Simulation summary

We ran LDA on 1T-VSe2 (uniaxial strain ε = +2% along [0001]) (remark: doubtful) and found that its energy relative to the unstrained cell is 0.487 meV/atom and its uniaxial stress, positive in tension is 0.694 GPa. When trigonal AgCaYF6 in P3, No. 143 is calculated with GGA-PBEsol (remark: without LO-TO splitting), the top optical phonon is 409 cm⁻¹. We ran HISS on rhombohedral WAl5 in R32, No. 155 and found that its lowest optical phonon at the zone centre (negative if imaginary) is 164.8 cm⁻¹. We ran OFR2 on cubic TaNbAl4 in F-43m, No. 216 and found that its density of states within about 0.2 eV of the Fermi level is 0.648 states/eV per atom. When orthorhombic Sn2HfSiO8 in Cmmm, No. 65 is calculated with LDA, the calculated smallest direct gap is 2.204 eV. When tetragonal Cs2Li2SSe in P4mm, No. 99 is calculated with GGA-PBEsol, the static permittivity is 9.4. When rhombohedral MnS2 in R-3m, No. 166 (biaxial ε∥ = +1.2%, (0001) plane) is calculated with r²SCAN, the net moment is 1.00 μB per atom. When orthorhombic SrAgIn in Imm2, No. 44 is calculated with GGA-PBEsol (remark: without LO-TO splitting), the top optical phonon is 139 cm⁻¹.